When the ligand transfer F* + SiH4 → H* + SiH3F, which hands H to a top Ga atom (originally bonded to 3 F and 2 O) on (010) surface of fluorinated β-Ga₂O₃, 11.6 F atoms/nm² (lateral cell area of 1.37 nm²) is calculated with r²SCAN+rVV10 (remark: not checked against measurements; the surface is metastable, as it has a lower form), the E_ads of the reactant prior to reaction (more negative = stronger binding) is -0.64 eV, the reaction energy from the separated reactants to the separated products is -0.19 eV, the E(adsorbed products) − E(separated reactants) is -1.06 eV and the product desorption energy is 0.87 eV.

We ran rev-vdW-DF2//r²SCAN+rVV10 on the reaction O-H* + WF6 → O-WF5* + HF (first ligand exchange) on hydroxylated h-La₂O₃(0001) with 10.0 OH/nm² (1.20 nm² slab cell) (remark: not checked against measurements; a more strongly bound state lies off this path; other bonds change too) and found that its adsorption energy before reaction, E(adsorbed) − E(separated) is -2.82 eV.

When the reaction Si-H* + FeCp2 → Si-Fe(C5H5)* + CpH (ligand exchange on a hydrogen-ended surface) on H-passivated Si(100)-(2×1), each dimer atom bonded to one H (1.18 nm² slab cell) is calculated with rev-vdW-DF2//r²SCAN+rVV10 (remark: not checked against measurements), the adsorption energy before reaction, E(adsorbed) − E(separated) is -0.50 eV and the reaction energy excluding product desorption (separated reactants to adsorbed products) is 1.34 eV.

When the reaction O-SiHCl2* + N2O → O-SiCl2(OH)* + N2 (oxidant's insertion; following O-H* + SiHCl3 → O-SiHCl2* + HCl; the grafted Si is bonded to one O of the surface) on hydroxylated α-cristobalite SiO₂(101) (single silanols, 4.9 OH/nm²) (periodic cell with a 1.63 nm² cross section) is calculated with HSE06-D3(BJ)//r²SCAN+rVV10 with a CCSD(T) cluster correction (remark: not checked against measurements), the E(pre-reaction complex) − E(surface) − E(gas-phase reactant) is -0.26 eV, the reaction energy from separated reactants to separated products is -4.43 eV, the energy change on going from infinitely separated reactants to surface-bound products, before any desorb is -4.55 eV and the desorption energy of the gas-phase product is 0.12 eV.

We ran r²SCAN+rVV10 on the etch step HBr(g) → Br (on 1 In) + H (on 1 As) (HBr splitting its H-Br bond, starting over In and As) on unpassivated In₀.₅Ga₀.₅As(110) surface (periodic slab with a lateral area of 1.46 nm²) (remark: not checked against measurements; the alloy is an ordered stand-in) and found that its E_ads = E(surface + reactant) − E(surface) − E(reactant) is -0.42 eV, its relative energy of the product (separated reactants = 0) is -1.35 eV and its reaction energy of the same dissociation, from separated reactants to the lowest product found (bonding may differ from the equation) is -1.47 eV.

We ran HSE06-D3(BJ)//r²SCAN+rVV10 on the etch step *Y + *OH + HF(g) → *Y-F + H2O(g) (HF turning OH into H2O; once the site has reacted with 1 HF) on clean bixbyite-type Y₂O₃(111) (periodic slab with a lateral area of 1.94 nm²) (remark: not checked against measurements) and found that its E_ads = E(surface + reactant) − E(surface) − E(reactant) is -1.19 eV, its reaction energy from separated reactants to separated products is -0.52 eV, its final-state energy relative to the separated reactants (products still adsorbed) is -1.37 eV and its desorption energy of the gas-phase product is 0.85 eV.

We ran RPBE//r²SCAN+rVV10 on the reaction O-H* + SiHMe3 → O-SiMe3* + H2 (first ligand exchange) on hydroxylated α-Al2O3(0001), with 15.3 bridging OH per nm² (1.37 nm² cell) (remark: not checked against measurements) and found that its E(pre-reaction complex) − E(surface) − E(gas-phase reactant) is 0.25 eV, its reaction energy from separated reactants to separated products is 1.45 eV, its net energy change from isolated reactants to isolated products at the most favorable site examined is 0.20 eV, its energy change on going from infinitely separated reactants to surface-bound products, before any desorb is 1.48 eV and its desorption energy of the gas-phase product is -0.03 eV.

When the reaction In(CH3)3(g) → In(CH3)2* + CH3* (dissociative adsorption; In(CH3)2 goes to the As atom and CH3 to the Ga atom) at two top atoms that face each other across a trough (bare Ga and bare As) on clean (110)-oriented GaAs surface (1.35 nm² slab cell) is calculated with rev-vdW-DF2//r²SCAN+rVV10 (remark: not checked against measurements), the adsorption energy before reaction, E(adsorbed) − E(separated) is -0.87 eV and the product energy referenced to the separated reactants is -1.19 eV.

When the etch step (*Ge)2(*GeH)Ge(SH) + HCl(g) → (*Ge)(*GeH)GeCl(SH) + *GeH (HCl breaking the Ge-Ge back bond) on one-SH-one-H-per-dimer Ge(100)-(2×1) with all SH on the same side of the row (site Ge with starting Ge–S and Ge–Ge distances of 2.26 and 2.45, 2.46, 2.50 Å, cell 1.28 nm²) is calculated with ωB97M-V//r²SCAN+rVV10 (remark: not checked against measurements), the E_ads of the reactant prior to reaction (more negative = stronger binding) is -0.23 eV, the energy of reaction, separated reactants to product is 0.42 eV and the ΔE_rxn (separated reactants → product, most favourable site found) is 0.31 eV.

When the reaction GaCl3(g) → GaCl2* + Cl* (dissociative adsorption; GaCl2 goes to the Sn atom and Cl to the Ge atom) at the two atoms of one dimer (bare Ge and bare Sn) on H/Ge(001)-(2×1), H-covered everywhere but the reaction site (2.56 nm² slab cell) is calculated with r²SCAN+rVV10 (remark: not checked against measurements), the adsorption energy before reaction, E(adsorbed) − E(separated) is -2.02 eV and the reaction energy ΔE, separated reactants → product, at the most favorable site found is -1.99 eV.

We ran r²SCAN+rVV10 on the ligand transfer F* + TiCl4 → Cl* + TiFCl3, which hands Cl to a top Mg atom (originally bonded to 5 F) on (110) facet of MgF₂ (lateral cell area of 1.58 nm²) (remark: not checked against measurements) and found that its E_ads of the reactant prior to reaction (more negative = stronger binding) is -1.47 eV.

We ran RPBE//r²SCAN+rVV10 on the reaction BH3 → BH2* + H* (dissociative adsorption) on adsorbate-free Co(0001) (0.84 nm² slab cell) (remark: not checked against measurements) and found that its adsorption energy before reaction, E(adsorbed) − E(separated) is -1.63 eV, its product energy referenced to the separated reactants is -1.58 eV and its reaction energy ΔE, separated reactants → product, at the most favorable site found is -1.62 eV.

We ran HSE06-D3(BJ)//r²SCAN+rVV10 on the ligand transfer F* + SiHCl(CH3)2 → Cl* + SiHF(CH3)2, which hands Cl to a top Al atom (originally bonded to 5 F) on α-AlF₃(11-20) (lateral cell area of 1.39 nm²) (remark: not checked against measurements) and found that its E_ads of the reactant prior to reaction (more negative = stronger binding) is -1.02 eV and its E(adsorbed products) − E(separated reactants) is -0.67 eV.

When the reaction N-H* + SbCl3 → N-SbCl2* + HCl (first ligand exchange) on β-Si3N4(0001) with 6.0 NH2 and 6.0 NH per nm² (1.50 nm² cell) is calculated with ωB97M-V//r²SCAN+rVV10 (remark: not checked against measurements), the adsorption energy before reaction, E(adsorbed) − E(separated) is -1.31 eV, the reaction energy from separated reactants to separated products is 0.26 eV and the reaction energy for the lowest-energy site found, between separated reactants and separated products is 0.13 eV.

We ran HSE06-D3(BJ)//r²SCAN+rVV10 with a ωB97M-V cluster correction on the etch step (*C)3Si• + PF5(g) → (*C)3SiF + PF4(g) (the dangling bond taking F from PF5) on 4H-SiC(0001), with one H on each top Si atom (0.98 nm² cell) (remark: not checked against measurements; on the hexagonally stacked one of this polytype's two terraces) and found that its E_ads = E(surface + reactant) − E(surface) − E(reactant) is -0.22 eV, its reaction energy from separated reactants to separated products is -1.16 eV, its final-state energy relative to the separated reactants (products still adsorbed) is -1.45 eV and its desorption energy of the gas-phase product is 0.28 eV.

We ran HSE06-D3(BJ)//r²SCAN+rVV10 on the etch step (*Si)Ge(OH)3 + H2O(g) → *SiH + Ge(OH)4(g) (H2O breaking the last Ge-Si back bond; once the site has reacted with 2 H2O) on (2×1)-reconstructed Si₀.₅Ge₀.₅(100) surface with each dimer atom terminated by one hydrogen atom (scission of the 2.39 Å bond at the Ge with starting bonds Ge-O 1.78, 1.79, 1.80 Å and Ge-Si 2.39 Å, in-plane cell area 1.22 nm²) (remark: not checked against measurements; one random arrangement of the alloy) and found that its E_ads = E(surface + reactant) − E(surface) − E(reactant) is -0.44 eV.

We ran HSE06-D3(BJ)//r²SCAN+rVV10 on the ligand transfer F* + SiFCl3 → Cl* + SiF2Cl2, which hands Cl to a top Hf atom (originally bonded to 5 F and 3 O) on F-covered monoclinic HfO₂(-111), 18.3 F atoms/nm² (lateral cell area of 1.31 nm²) (remark: not checked against measurements; the starting site has a lower form; the surface is metastable, as it has a lower form) and found that its E_ads of the reactant prior to reaction (more negative = stronger binding) is -0.65 eV, its E(adsorbed products) − E(separated reactants) is -0.21 eV and its energy change of reaction at infinite separation of reactants and products, using the lowest-energy form of the surface found is -0.18 eV.

When the reaction OH* + AcOH → OAc* + H2O (surface group's replacement) on hydroxylated cubic bixbyite In₂O₃(111) with 3.4 bridging OH groups per nm² (1.78 nm² slab cell) is calculated with HSE06-D3(BJ)//r²SCAN+rVV10 (remark: not checked against measurements; a more strongly bound state lies off this path), the adsorption energy before reaction, E(adsorbed) − E(separated) is -0.75 eV.

We ran ωB97M-V//r²SCAN+rVV10 on the ligand transfer Cl* + CF3COOH → CF3COO* + HCl, which hands CF3COO to a top Co atom (originally bonded to 5 Cl) on (10-14) facet of CoCl₂ (lateral cell area of 1.49 nm²) (remark: not checked against measurements) and found that its E_ads of the reactant prior to reaction (more negative = stronger binding) is -0.85 eV, its reaction energy from the separated reactants to the separated products is 0.34 eV, its E(adsorbed products) − E(separated reactants) is -0.09 eV, its product desorption energy is 0.43 eV and its energy change of reaction at infinite separation of reactants and products, using the lowest-energy form of the surface found is 0.19 eV.

We ran rev-vdW-DF2//r²SCAN+rVV10 on the reaction N-TiCl3* + N2H4 → N-TiCl2(NHNH2)* + HCl (co-reactant's ligand exchange; following N-H* + TiCl4 → N-TiCl3* + HCl; the grafted Ti is bonded to one N and two NH of the surface) on TiN(111), with a full layer of NH in the places of the next N (0.93 nm² slab cell) (remark: not checked against measurements) and found that its adsorption energy before reaction, E(adsorbed) − E(separated) is -0.96 eV, its reaction energy from separated reactants to separated products is 0.91 eV, its reaction energy for the lowest-energy site found, between separated reactants and separated products is 0.51 eV, its reaction energy excluding product desorption (separated reactants to adsorbed products) is 0.56 eV and its desorption energy of the gaseous product is 0.34 eV.

When the ligand transfer F* + BCl3 → Cl* + BFCl2, which hands Cl to a top Ba atom (originally bonded to 7 F) on BaF2(111) (1.48 nm² cell) is calculated with rev-vdW-DF2//r²SCAN+rVV10 (remark: not checked against measurements), the E_ads of the reactant prior to reaction (more negative = stronger binding) is -1.40 eV, the reaction energy from the separated reactants to the separated products is -0.77 eV, the E(adsorbed products) − E(separated reactants) is -1.05 eV and the product desorption energy is 0.28 eV.

We ran r²SCAN+rVV10 on the reaction H(g) + SiH2Cl* → SiH2* + HCl(g) (abstraction by a radical) at a surface C atom on otherwise H-passivated C(111) diamond surface (H on an adjacent C, 0.88 nm² surface cell) (remark: not checked against measurements) and found that its adsorption energy before reaction, E(adsorbed) − E(separated) is -0.11 eV, its reaction energy from separated reactants to separated products is -0.04 eV, its reaction energy excluding product desorption (separated reactants to adsorbed products) is -0.19 eV and its desorption energy of the gaseous product is 0.15 eV.

When the etch step (*O)Si(OH)3 + H2O(g) → *OH + Si(OH)4(g) (H2O breaking the last Si-O back bond, with a neighbouring group of the surface as the proton's relay; once the site has reacted with 2 H2O) on non-crystalline Si₂N₂O with functional groups at areal densities of 1.7 nm⁻² (NH₂), 3.4 nm⁻² (OH) and 3.4 nm⁻² (NH) (Si site with initial Si-O bond lengths of 1.62, 1.63, 1.63 and 1.68 Å, cleavage of the 1.68 Å bond, 1.18 nm² surface cell) is calculated with HSE06-D3(BJ)//r²SCAN+rVV10 (remark: not checked against measurements; one patch of a glass that a learned potential made; one site of one small amorphous model; the surface is metastable, as it has a lower form), the E_ads = E(surface + reactant) − E(surface) − E(reactant) is -0.67 eV.

When the ligand transfer O* + SiF4 → O-SiF3* + F*, which hands F to a top Zr atom (originally bonded to 6 O) on bare monoclinic ZrO2(-111) (1.33 nm² cell) is calculated with r²SCAN+rVV10 (remark: not checked against measurements), the E_ads of the reactant prior to reaction (more negative = stronger binding) is -2.00 eV and the energy of reaction, separated reactants to product is -2.12 eV.